DFT results

Within GGA-PBE, As₂BiBr₄PPd₄ (No. 1) (superlattice period 2 + 2) is found to have an average distance from Bi to its 4 nearest neighbors of 2.766 Å.